1. YFeB2O6 [R-3]: r²SCAN (remark: not the ground state; without LO-TO splitting) highest-frequency Γ mode without LO–TO splitting 1232 cm^-1